DFT results

Formula & Symmetry & Case & Method & Remark & Result \\
\hline
NbNiSi3 & Cmmm, No. 65 & ε_[001] = -1.6%, uniaxial & DFT-r2SCAN & - & a-axis lattice constant 3.841 Å; length of lattice vector b 20.30 Å; length of lattice vector c 3.624 Å; mass density 5.545 g/cm^3; nearest-neighbor distance averaged over all atoms 2.274 Å; min. Nb–1NN distance 2.698 Å \\
MgLa2MoO6 & R-3, No. 148 & - & AM05 & - & magnetic moment per atom 0.20 μB per atom \\
In2PbCl2Br2 & C2/m & - & DFT (LDA) & doubtful: it includes the strain energy of another functional's geometry & ΔEf -1.05 eV per atom \\
RbAgBr3 & I4/m & +1% uniaxial strain along [100] & DFT-HSE06 & - & calculated bandgap 0.00 eV \\
Nb2GaC & R-3m, No. 166 & - & DFT-HSE06 & - & mean density of states in a window of roughly ±0.2 eV centred on EF 0.365 states/eV per atom; mean Fermi speed 5.787 10⁵ m/s \\
Co3PtSe4S4 & C2/m, No. 12 & - & r2SCAN+rVV10 & - & ΔEf -0.40 eV per atom \\
HfTiNbSn & P4mm & +0.8% biaxial strain in the (001) plane & r2SCAN+SOC & - & calculated bandgap 0.00 eV \\
LaRuSbO6 & P312, No. 149 & - & PBE0 & - & maximum site-projected spin moment 1.577 μB \\